[harmonic transition-state theory on r²SCAN+rVV10//rev-vdW-DF2] bond cleavage in WOCl₄* forming WOCl₃* + Cl* on Si-terminated tetragonal WSi₂(112) after preadsorption of 6.4 Cl atoms nm⁻², simulation cell of 1.24 nm² in the surface plane (remark: the same calculation in rev-vdW-DF2 missed its lab check on clean surfaces' barriers; the layer has a lower arrangement that the search missed; the surface itself rearranges; may include a further rebuilding of the surface; any barrier to entering the layer is left out; only an estimate, as no saddle converged; may be too fast, as any rise to the separated fragments isn't counted): common logarithm of the reaction probability per surface collision from the gas phase at 300 °C, layer blocking not included = -5.9
[PW6B95-D3(BJ)//ωB97X-D3(BJ)] gas-phase abstraction Si(CH3)3(N(CH3)2) + F → Si(CH3)3(N(CH2)(CH3)) + HF: enthalpy of reaction at 298 K = -186.9 kJ/mol